hydrogen interstitial close to the amorphous SiO2/amorphous InGaZnO4 interface (depth of 1.0 Å in amorphous InGaZnO4 from interface 1, 1 O neighbor(s) in charge state +1, 2 Ga neighbor(s) in charge state -1) was studied in hybrid DFT (HSE06) (remark: one site in one model), where its net spin magnetic moment in charge state +1 equals 0.00 μ_B, its H–O bond length, the shortest bond of the H atom, in charge state +1 equals 1.004 Å and its IAO charge of the H atom, charge state +1 equals 0.38 e.

an O vacancy near the interface of Al2O3 on Al0.25Ga0.75N(0001) (4.8 Å into the amorphous Al2O3 from interface 1, the Ga face, (0001), of Al0.25Ga0.75N against Al2O3, at a site bonded to 3 Al) was studied in hybrid DFT (HSE06) (remark: one site in one model), where its net spin magnetic moment in charge state +2 equals 0.00 μ_B and its smallest Al-Al interatomic distance across the vacant site (charge state +2) equals 4.01 Å.

defect complex of an oxygen vacancy and an added fluorine atom near the a-Al2O3/a-InGaZnO4 heterointerface (1.4 Å from interface 2 on the amorphous Al2O3 side) was studied in hybrid DFT (HSE06) (remark: one site in one model), where its net spin magnetic moment in charge state +1 equals 0.00 μ_B, its F–Al bond length, the shortest bond of the F atom, in charge state +1 equals 1.794 Å and its IAO charge of the F atom, charge state +1 equals -0.49 e.

Within hybrid DFT (HSE06), substitutional V on the Mo site in freestanding monolayer 2H-MoTe2 (remark: may be a broken-symmetry spin state; such sites, shapes and spins missed their lab check) is found to have a total magnetic moment (spin only) in charge state -1 of 0.0 μ_B.

an N vacancy near the interface of pseudomorphic Al0.25Ga0.75N on GaN(0001) (6.1 Å into the Al0.25Ga0.75N from interface 1, the Ga face, (0001), of GaN against Al0.25Ga0.75N, at a site bonded to 1 Al + 3 Ga) was studied in hybrid DFT (HSE06) (remark: one site in one model), where its net spin magnetic moment in charge state +1 equals 0.00 μ_B and its smallest Ga-Ga interatomic distance across the vacant site (charge state +1) equals 3.17 Å.

an O vacancy with added H and F near the interface of amorphous HfO2 on amorphous InGaZn4O7 (0.2 Å into the amorphous HfO2 from interface 1) was studied in hybrid DFT (HSE06) (remark: one site in one model), where its net spin magnetic moment in charge state +2 equals 0.00 μ_B.

a C vacancy with 4 N in place of 4 Si beside it near the interface of SiO2 on the polar faces of 4H-SiC (3.8 Å into the 4H-SiC from interface 1, the Si face, (0001), of 4H-SiC against SiO2) was studied in hybrid DFT (HSE06) (remark: one site in one model), where its net spin magnetic moment in charge state 0 equals 0.00 μ_B.

Sn on S's site in free-standing monolayer PdS2 (pentagonal) was studied in hybrid DFT (HSE06) (remark: such sites, shapes and spins missed their lab check), where its total magnetic moment (spin only) in charge state -1 equals 1 μ_B, its shortest Sn–S bond length, charge state -1 equals 2.47 Å and its net Bader charge of Sn in the -1 charge state equals 0.81 e.

Within hybrid DFT (HSE06), V_O near the a-ZrO2/a-Al2O3 interface (d = 0.6 Å from interface 2 into a-ZrO2, first shell 1 Al / 3 Zr) (remark: one site in one model) is found to have a net spin magnetic moment in charge state 0 of 0.00 μ_B and a shortest Al-Zr internuclear distance across the vacancy with the defect in charge state 0 of 3.06 Å.

V_O defect in the interface region of GeO2 on Ge(001) (4.9 Å deep in the a-GeO2 layer measured from interface 2, bonded to 2 Ge) was studied in hybrid DFT (HSE06) (remark: one site in one model), where its net spin magnetic moment in charge state +2 equals 0.00 μ_B and its smallest Ge-Ge interatomic distance across the vacant site (charge state +2) equals 5.19 Å.

an O dangling bond (backed by two Hf) with F in place of the O near the interface of amorphous HfO2 on monolayer WSe2 (1.5 Å from interface 1 on the amorphous HfO2 side) was studied in HSE06+D3(BJ) (remark: one site in one model), where its net spin magnetic moment in charge state 0 equals 0.00 μ_B, its F–Hf bond length, the shortest bond of the F atom, in charge state 0 equals 2.076 Å and its IAO charge of the F atom, charge state 0 equals -0.48 e.

V_O near the a-HfO2/a-In2O3 interface (5.3 Å deep in the a-In2O3 layer measured from interface 2, bonded to 4 In) was studied in hybrid DFT (HSE06) (remark: one site in one model; the defect moves or rebonds away from this site), where its net spin magnetic moment in charge state +2 equals 0.00 μ_B and its smallest In-In interatomic distance across the vacant site (charge state +2) equals 3.51 Å.

Within hybrid DFT (HSE06), an O vacancy with added 2 F near the interface of amorphous Al2O3 on amorphous InGaZn4O7 (2.2 Å into the amorphous InGaZn4O7 from interface 1) (remark: one site in one model) is found to have a net spin magnetic moment in charge state 0 of 0.00 μ_B.

Within HSE06+D3(BJ), the sulfur vacancy near the interface between hexagonal BN and monolayer MoS2 (1.5 Å deep in single-layer MoS2 (interface 2), Mo-coordinated site, CN = 3) (remark: one site in one model) is found to have a net spin magnetic moment in charge state -2 of 2 μ_B, a smallest Mo-Mo interatomic distance across the vacant site (charge state -2) of 3.16 Å and a largest Hirshfeld atomic magnetic moment, on Mo, in charge state -2 of 0.68 μ_B.

a regular As-As bond with added 2 H near the interface of Al2O3 on As-terminated In0.5Ga0.5As(001) (1.2 Å deep in In0.5Ga0.5As, interface 1, top As-terminated In0.5Ga0.5As(001)/Al2O3 interface) was studied in hybrid DFT (HSE06) (remark: one site in one model), where its net spin magnetic moment in charge state +2 equals 0.00 μ_B.

substitutional defect Al_S in an unsupported 2H-MoS2 sheet one monolayer thick was studied in hybrid DFT (HSE06) (remark: such sites, shapes and spins missed their lab check), where its total magnetic moment (spin only) in charge state +1 equals 2 μ_B, its shortest Al–S bond length, charge state +1 equals 2.53 Å, its net Bader charge of Al in the +1 charge state equals 1.05 e, its total magnetic moment (spin only) in charge state 0 equals 3 μ_B, its shortest Al–Mo bond length, charge state 0 equals 2.75 Å and its net Bader charge of Al in the 0 charge state equals 0.82 e.

F on O's site in free-standing monolayer SnO was studied in hybrid DFT (HSE06) (remark: such sites, shapes and spins missed their lab check), where its total magnetic moment (spin only) in charge state -1 equals 0.0 μ_B, its shortest F–Sn bond length, charge state -1 equals 2.18 Å, its net Bader charge of F in the -1 charge state equals -0.84 e, its total magnetic moment (spin only) in charge state -2 equals 1 μ_B, its shortest F–Sn bond length, charge state -2 equals 2.19 Å and its net Bader charge of F in the -2 charge state equals -0.84 e.

complex of one oxygen vacancy and 2 fluorine atoms near the a-HfO2/a-InGaZnO4 interface (0.0 Å from interface 1 on the amorphous HfO2 side) was studied in hybrid DFT (HSE06) (remark: one site in one model), where its net spin magnetic moment in charge state 0 equals 0.00 μ_B.

a Ga vacancy with added H near the interface of amorphous HfO2 on amorphous InGa3Zn2O8 (3.0 Å into the amorphous InGa3Zn2O8 from interface 1) was studied in hybrid DFT (HSE06) (remark: one site in one model; the passivant doesn't stay bonded at the defect; the defect moves or rebonds away from this site), where its net spin magnetic moment in charge state +2 equals 0.00 μ_B, its H–O bond length, the shortest bond of the H atom, in charge state +2 equals 0.996 Å and its IAO charge of the H atom, charge state +2 equals 0.39 e.

an O vacancy near the interface of HfO2/SiO2 on Si(001) (0.1 Å into the amorphous HfO2 from interface 2, the first interface of SiO2 with HfO2, at a site bonded to 2 Hf + 1 Si) was studied in hybrid DFT (HSE06) (remark: one site in one model), where its net spin magnetic moment in charge state 0 equals 0.00 μ_B and its shortest Si-Hf internuclear distance across the vacancy with the defect in charge state 0 equals 2.80 Å.

interstitial H near the interface of amorphous HfO2 on amorphous In3GaZn2O8 (3.6 Å into the amorphous In3GaZn2O8 from interface 2, bonded to 1 O at charge +1, bonded to 1 In at charge -1) was studied in hybrid DFT (HSE06) (remark: one site in one model), where its net spin magnetic moment in charge state -1 equals 0.00 μ_B, its H–In bond length, the shortest bond of the H atom, in charge state -1 equals 1.862 Å and its IAO charge of the H atom, charge state -1 equals -0.21 e.

C on Se's site in free-standing monolayer 2H-MoSe2 was studied in hybrid DFT (HSE06) (remark: such sites, shapes and spins missed their lab check), where its total magnetic moment (spin only) in charge state -1 equals 1 μ_B, its shortest C–Mo bond length, charge state -1 equals 2.02 Å, its net Bader charge of C in the -1 charge state equals -0.98 e, its total magnetic moment (spin only) in charge state -2 equals 0.0 μ_B, its shortest C–Mo bond length, charge state -2 equals 1.99 Å and its net Bader charge of C in the -2 charge state equals -1.04 e.

A Si dangling bond (backed by three Si, a centre of the Pb family) near the interface of SiO2/Si(111) (1.1 angstroms inside the silicon from interface 1) was studied in hybrid DFT (HSE06) (remark: one site in one model), where its net spin magnetic moment in charge state +1 equals 0.00 μ_B, its shortest bond length of the Si atom, to Si, charge state +1 equals 2.307 Å and its IAO charge of the Si atom, charge state +1 equals 0.27 e.

Within rev-vdW-DF2 on r2SCAN+rVV10 geometries, an isolated H atom on a free-standing pristine graphene sheet (in the landing configuration) is found to have a M_tot (spin) of 0.99 μ_B.